First-principles data

Tb2Ni2Sn [P4/mbm], (100) surface, 3.6 Å film by v2-sregTM → work function 2.78 eV
Ag2CuIn4(110) surface [#12], 12.2 Å thick layer by r2SCAN+SOC → work function 4.11 eV